Simulation summary

[EAM (force field)] ZrGa2-type TiAl2, applied [100]–[001] shear of +4.5% (remark: without LO-TO splitting): highest-frequency Γ mode without LO–TO splitting = 416 cm⁻¹
[DFT (PBEsol)] ordered Mg0.5Cd0.5O (space group R3m, No. 160) (remark: without LO-TO splitting): highest-frequency Γ mode without LO–TO splitting = 551 cm⁻¹